Formula	Space group	Method	Result
HgZnSn2P4	I-4	r²SCAN+rVV10, with faces that a learned potential relaxed and DFT didn't	E_f (5 nm NP, from slabs relaxed by MLIP, not DFT) 0.034 eV atom⁻¹
BaLa4NiS4	Cmcm	r²SCAN	heat of formation -1.93 eV atom⁻¹